Computed values

| compound | space group | system | functional | remark | result |
|---|---|---|---|---|---|
| Li2Ag3F6 | C2/m | - | DFT (PBE) | doubtful: the average over energy may be far from the value at the Fermi level itself, and can even change the other way | N(E) within ~0.4 eV of E_F 0.410 states/eV per atom |
| HfZr2N3 | C2/m | C2/m order | DFT (PBEsol) | - | N(E) within ~0.4 eV of E_F 0.312 states/eV per atom; energy relative to the ordered Immm structure -1.614 meV per atom |